{"formula": "CI₂Y₂", "sg": "P3̄m1", "xc": "r2SCAN with spin-orbit coupling", "E_inv (r2SCAN, negative for inverted bands) [eV]": 1.17}
{"formula": "Na2PdH2", "sg": "I4/mmm", "xc": "r2SCAN with spin-orbit coupling", "E_inv (r2SCAN, negative for inverted bands) [eV]": 0.77}
{"formula": "BiCsSn", "sg": "P6̄m2", "xc": "r2SCAN with spin-orbit coupling", "E_inv (r2SCAN, negative for inverted bands) [eV]": -0.65}
{"formula": "AuBiNa₂", "sg": "Cmcm", "xc": "r2SCAN with spin-orbit coupling", "E_inv (r2SCAN, negative for inverted bands) [eV]": 0.33}
{"formula": "tetragonal InSe₂Tl", "xc": "r2SCAN with spin-orbit coupling", "E_inv (r2SCAN, negative for inverted bands) [eV]": 1.71}
{"formula": "HgO₂", "sg": "C2/m", "xc": "r2SCAN with spin-orbit coupling", "E_inv (r2SCAN, negative for inverted bands) [eV]": 1.67}
{"formula": "GeSb₂Se₄", "sg": "R3̄m", "xc": "r2SCAN with spin-orbit coupling", "E_inv (r2SCAN, negative for inverted bands) [eV]": 0.29}
{"formula": "HgTe", "sg": "F4̄3m", "xc": "r2SCAN with spin-orbit coupling", "E_inv (r2SCAN, negative for inverted bands) [eV]": -0.72}
{"formula": "AgBiNa₂", "sg": "Cmcm", "xc": "r2SCAN with spin-orbit coupling", "E_inv (r2SCAN, negative for inverted bands) [eV]": 0.74}
{"formula": "CdPo", "sg": "F4̄3m", "xc": "r2SCAN with spin-orbit coupling", "E_inv (r2SCAN, negative for inverted bands) [eV]": -0.84}
{"formula": "Ag₂AlTe₄Tl", "sg": "I4̄", "xc": "r2SCAN with spin-orbit coupling", "E_inv (r2SCAN, negative for inverted bands) [eV]": 0.32}
{"formula": "BaMgSn", "sg": "P4/nmm", "xc": "r2SCAN with spin-orbit coupling", "E_inv (r2SCAN, negative for inverted bands) [eV]": -0.08}
{"formula": "At₆K₂Pt", "sg": "I4/mmm", "xc": "r2SCAN with spin-orbit coupling", "E_inv (r2SCAN, negative for inverted bands) [eV]": -0.14}
{"formula": "Bi₂Po₄Sr", "sg": "R3̄m", "xc": "r2SCAN with spin-orbit coupling", "E_inv (r2SCAN, negative for inverted bands) [eV]": -0.60}
{"formula": "BaGeHIn", "sg": "P3m1", "xc": "r2SCAN with spin-orbit coupling", "E_inv (r2SCAN, negative for inverted bands) [eV]": 0.53}
{"formula": "AgBiLiNa", "sg": "Pbam", "xc": "r2SCAN with spin-orbit coupling", "E_inv (r2SCAN, negative for inverted bands) [eV]": -0.65}